Formula, Symmetry, Functional, Result
Mg₂Ir₂Zn₃, C2/m, r2SCAN, states at the Fermi level per eV per atom of its element (Ir 5d) 0.33; states at the Fermi level per eV per atom of its element (Zn 3d) 0.010
Rb4Zn2SnGe, Amm2, r2SCAN, distance to the next valence band 0.58 eV
K₂PdTe₃O₁₂, R3̄m, r2SCAN, mean Bader charge (K) 0.92 e; mean Bader charge (Pd) 1.62 e; mean Bader charge (Te) 3.47 e; mean Bader charge (O) -1.15 e
LaNi3As2, C2/m, r2SCAN, plasma frequency 2.84 eV; rms Fermi velocity 2.53 ×10⁵ m/s; resistivity times mean free path 17.0 ×10⁻¹⁶ Ω m²; lowest plasma frequency 2.40 eV; highest plasma frequency 3.45 eV; resistivity times mean free path along best axis 11.9 ×10⁻¹⁶ Ω m²